DFT results

Calculations on Ba2NiTcO6 (Fm-3m) (ion: Ba, by: vacancy, directions: 1) with a learned potential (on structures that it relaxed and DFT didn't) yield a vacancy-mediated Ba migration barrier (MLIP) of 3.81 eV. With the learned potential PET-MAD (on structures that it relaxed and DFT didn't), we obtain for 2H-BaNiO3 (P63/mmc) (ion: Ba, by: vacancy) a vacancy-mediated Ba migration barrier (MLIP) of 2.84 eV and a MLIP migration energy for three-dimensional vacancy-mediated Ba diffusion of 2.84 eV.